* La<sub>3</sub>Ni<sub>4</sub>Si<sub>4</sub> in Immm, No. 71, (001)-plane biaxial strain: +1%: DFT (PBEsol) volume 18.1 Å³ per atom
* CoAl in R-3m: DFT (PBEsol) volume 12.0 Å³ per atom
* SnSiGe2 in Pmm2, -2% biaxial strain in the (010) plane: DFT (r2SCAN) energy relative to the unstrained cell 9.951 meV/atom, mean in-plane stress, positive in tension -3.132 GPa
* wurtzite CuI in P63mc: hybrid DFT (HSE06) theoretical band gap 2.67 eV [lab value: CuI (γ, F-43m): band gap 3.1 eV (direct)]
* W<sub>3</sub>Mn in R-3m, No. 166: vdW-DF-C09 net magnetic moment 0.30 μB per atom
* TiC in R3m: DFT (PBEsol) density 3.769 g/cm³, mean distance to the nearest neighbour 1.859 Å, lattice constant a 3.278 Å, lattice constant c 34.01 Å, mean distance from the Ti site to its first shell of neighbours 2.025 Å [lab value: TiC (cubic, Fm-3m): density 4.93 g/cm³ (293 K)]
* HfZrO4 in P-4m2, -0.5% uniaxial strain along [001]: PET-OMAD-S (machine-learned potential) volume 10.9 Å³ per atom
* ordered W<sub>0.5</sub>Mo<sub>0.5</sub>O<sub>3</sub> in P4/n, No. 85, -1.5% uniaxial deformation along [100]: DFT (PBE) energy relative to the unstrained cell 1.498 meV/atom, uniaxial stress, positive in tension -1.885 GPa
* Ni2In-type Co<sub>2</sub>Ge, at 6 gigapascals: DFT (PBE) volume 11.2 Å³ per atom
* LaCo<sub>3</sub>Si<sub>2</sub> in P6/mmm, No. 191: SevenNet-l3i5 (machine-learned potential) formation energy -0.66 eV per atom
* InGaAlN<sub>3</sub> in Cm, No. 8: DFT (r2SCAN) shear modulus (Hill average) 94.65 GPa, Young's modulus (Hill average) 241.5 GPa, Poisson's ratio (Hill average) 0.276, Vickers hardness (empirical estimate) 14.29 GPa, longitudinal speed of sound in a polycrystal 7.313 km/s
* GaSb3N4 in P-43m: PET-OMAD-S (machine-learned potential) volume 16.5 Å³ per atom
* CdZnSi<sub>2</sub>O<sub>6</sub> in R3, No. 146, (0001)-plane biaxial strain: +4.5%: DFT (r2SCAN) mean electron effective mass 0.30 electron masses
* AlIn in P4/mmm: DFT (PBE) lattice constant a 3.217 Å, lattice constant c 4.294 Å, density 5.298 g/cm³, mean distance to the nearest neighbour 3.128 Å, shortest distance from Al to its first shell of neighbours 3.128 Å, longest distance from Al to its first shell of neighbours 3.217 Å
* SiO<sub>2</sub> in C2/c, No. 15, (001)-plane biaxial strain: -0.75%: DFT (PBEsol) energy relative to the unstrained cell 0.410 meV/atom, mean in-plane stress, positive in tension -0.650 GPa
* ordered Cd<sub>0.8</sub>Hg<sub>0.2</sub>Se in I-4, No. 82: Stillinger-Weber (force field) volume 27.8 Å³ per atom